trirutile Ta2VO6; r²SCAN+U; calculated E_g 0.85 eV